Calculated properties

Calculations on the hydrogen-hydrogen pair (H_i–H_i) in ordered Hf0.5Zr0.5O2 in Pc, #7 (polar orthorhombic phase, Hf and Zr in alternate (001) planes, charge -2, atom: Hf with 1 H at 2.02 Å and 7 O at 2.06 to 2.26 Å, 2.0 Å from the defect) with r2SCAN ΔSCF (remark: such values missed their lab check, which had only other elements; the frozen core may make Hf's shifts 10 to 20% too large) yield a Hf 4f BE shift vs. pristine crystal of -0.58 eV, an initial-state component of the hafnium 4f XPS chemical shift, referenced to the defect-free host of -0.47 eV and a screening contribution to the Hf 4f binding-energy shift with respect to the pristine crystal of -0.11 eV.
With r2SCAN ΔSCF on HSE06 geometries, we obtain for a Hf atom (bonded to 6 O at 1.94 to 2.58 Å; 2.3 Å from the defect's centre; 1.0 Å into the monoclinic HfO2 from the interface) at an O vacancy (charge 0; 2.6 Å into the monoclinic HfO2 from the interface) in a stack of monoclinic HfO2(001) on amorphous SiO2 (remark: atoms' shifts narrowly missed their lab check; one small model of the interface; the frozen core made Hf's shifts 21% too large in test molecules) a Hf 4f core-level shift (CLS) referenced to the mean binding energy within the m-HfO2 in the absence of the defect of -0.61 eV.
With LAK ΔSCF on r2SCAN geometries, we obtain for a Hf atom (bonded to 7 O at 2.07 to 2.48 Å and 1 Cl at 2.76 Å; bonded to the added Cl; 3.4 Å into the amorphous HfO2 from the electrode's outer plane) at Cl on O's site (2.3 Å into the amorphous HfO2 from the electrode's outer plane) in a stack of amorphous HfO2 film with TiN(001) top and bottom electrodes and 5.2 × 10¹⁴ cm⁻² of extra oxygen (remark: atoms' shifts narrowly missed their lab check; one small model of the interface; the stack has a lower, rebuilt form; a final state screened by an electron from the metal, up to 1 eV under the poorly screened one; the shift's zero is unsure by a few tenths of an eV; the frozen core made Hf's shifts 21% too large in test molecules) a Hf 4f binding energy shift with respect to the average in defect-free amorphous HfO2 at 3–5.5 Å from the metal of 0.56 eV.
Calculations on interstitial Ti in monoclinic HfO2 in P21/c (charge +2, atom: Hf with 7 O at 2.07 to 2.25 Å and 1 Ti at 2.53 Å, 2.5 Å from the defect) with HSE06 ΔSCF on r2SCAN geometries (remark: such values missed their lab check, which had only other elements; the ground state's spin is unsure; the frozen core may make Hf's shifts 10 to 20% too large; less sure, as charge may have moved towards the hole) yield a Hf 4f BE shift vs. pristine crystal of -0.36 eV.
With HSE06 ΔSCF, we obtain for a Hf atom (bonded to 6 O at 2.08 to 2.76 Å and 1 Al at 3.09 Å; 2.1 Å from the defect's centre; 0.4 Å into the amorphous HfO2 from the interface) at an O vacancy (charge -2; 0.5 Å into the amorphous Al2O3 from the interface) in a stack of a-HfO2/a-Al2O3 stack (remark: atoms' shifts narrowly missed their lab check; one small model of the interface; the frozen core made Hf's shifts 21% too large in test molecules) a ΔE_B(Hf 4f) relative to the same atom in the defect-free system of -2.11 eV.